Within GGA-PBEsol, LiCu2Ni (P4/mmm) is found to have a volume of 11.0 Å³ per atom. Within GGA-PBEsol, GaAl3N4 (I-42m) is found to have a bulk modulus of 198 GPa. TiNbV₄ (No. 216) was studied in GGA-PBEsol, where its lowest optical phonon at the zone centre (negative if imaginary) equals 147.5 cm⁻¹. Within r2SCAN meta-GGA, Rh₃Cu (No. 123) (on the lattice of Ag3Cu) (remark: doubtful) is found to have a mean Fermi velocity of 3.290 10⁵ m/s.